First-principles data

RbOsF6 (R-3m) (on the lattice of CsOsF6) was studied in r2SCAN+D3(BJ), where its largest local magnetic moment (spin contribution) equals 1.679 μB.